{"formula": "V", "sg": "Im-3m", "xc": "TM", "electronic DOS in a window of about ±0.4 eV centered on the Fermi energy [states/eV per atom]": 1.642}
{"formula": "monoclinic Pt₆Pd₄Si₅", "sg": "#5", "case": "Co_Pt (site 5 of 6), 1 out of 12", "xc": "HSE06 hybrid DFT", "remark": "doubtful: it includes the strain energy of another functional's geometry", "energy of substitution [eV]": 1.36}
{"formula": "tetragonal MgAg₂SnTe₄", "sg": "#82", "case": "Si_Sn, 1 out of 5", "xc": "HSE06 hybrid DFT", "calculated max. energy gap near EF [eV]": 1.288, "calculated energy of the lowest unoccupied state relative to the highest occupied state [eV]": 1.288}
{"formula": "tetragonal Hf₂Ge", "sg": "#140", "case": "Mn_Ge, 1 out of 8", "xc": "DFT (PBEsol)", "electronic DOS in a window of about ±0.4 eV centered on the Fermi energy [states/eV per atom]": 0.745, "spin polarization near the Fermi level [%]": -2.17, "cell spin magnetic moment [μB]": 1.154, "maximum atom-resolved spin moment [μB]": 0.972}
{"formula": "rhombohedral KLi₂AsBr₆", "sg": "#148", "case": "(101̄0)-oriented surface, film thickness 7.7 Å", "xc": "PET-OMat-S+D3(BJ) (machine-learned potential)", "γ_surf [J/m2]": 0.25}
{"formula": "Cs2AlGaC4O12", "sg": "P-1", "xc": "HSE06 hybrid DFT", "volume per atom [Å³/atom]": 13.5}
{"formula": "monoclinic potassium germyl", "sg": "#11", "case": "In_Ge, 1 out of 6", "xc": "DFT-LDA", "cell spin magnetic moment [μB]": 1, "maximum atom-resolved spin moment [μB]": 0.690}
{"formula": "tetragonal RhNiP", "sg": "#129", "case": "(100)-oriented surface, film thickness 5.2 Å", "xc": "MACE-MPA-0 (machine-learned potential)", "γ_surf [J/m2]": 1.65}
{"formula": "triclinic HfAt₄", "sg": "#2", "case": "V_At× (1-fold site), 30-atom supercell, Hf-rich conditions", "xc": "HSE06+D3(BJ)", "remark": "doubtful: it includes the strain energy of another functional's geometry", "formation energy [eV]": 1.33}
{"formula": "Zr₂TiS₃Se₃", "case": "Ta_Zr (next to 3 S and 3 Se) in a sheet, 1 out of 6", "xc": "HISS", "cell spin magnetic moment [μB]": 1}
{"formula": "monoclinic Zr₂SeTe₃", "sg": "#6", "case": "atomically thin sheet, 2-layer stack", "xc": "HSE06+D3(BJ)", "electronic DOS in a window of about ±0.2 eV centered on the Fermi energy [states/eV per atom]": 0.063}
{"formula": "orthorhombic InGa₅P₆", "sg": "#25", "xc": "DFT (PBEsol)", "average electronic part of the relative permittivity": 10.82, "polarization-averaged long-wavelength refractive index": 3.289}